HSE06 on r2SCAN geometries gives an O atom (bonded to 1 In, 1 Ga and 2 Zn at 1.86 to 2.18 Å) in glassy InGaZnO4 (undefected host, quenched structure no. 3) (remark: such values missed their lab check; a learned potential made the glass) a quadrupole coupling C_Q of ¹⁷O of -2.16 MHz.